Computed values

| Crystal | System | Functional | Δz of CuI at 23.72 fs [Å] | Δz of CuI at 48.87 fs [Å] | Δz of CuI at 75.71 fs [Å] | Δz of CuI at 105.79 fs [Å] | Δz of CuI at 141.14 fs [Å] | Δz of CuI at 188.97 fs [Å] |
|---|---|---|---|---|---|---|---|---|
| initially clean Cu(111) with 1.5 I atoms added per nm² | recoil ejection of CuI from the surface, whole CuI group kicked away from the surface along its normal, ligands shared with neighbours included, 9 Cu-Cu and 2 I-Cu surface bonds, Cu 2.22 Å below the topmost atom, 0.66 nm² slab cell at 0 K, single trajectory, 5.343 eV recoil | r2SCAN molecular dynamics | 0.540 | 1.07 | 1.57 | 2.06 | 2.54 | 3.06 |